Co2SbAsS2 in P21, +3% uniaxial strain along [001], other dimensions held by PBEsol -> energy relative to the unstrained cell 12.60 meV/atom, uniaxial stress, positive in tension 8.661 GPa
BaSeWO6 in P3 by r²SCAN -> bulk modulus 49 GPa
In2Ga2P3As in P3m1 by HSE06 -> calculated band gap 1.20 eV
cubic C3 Sc4 in No. 220 by SG4 -> formation energy -0.51 eV per atom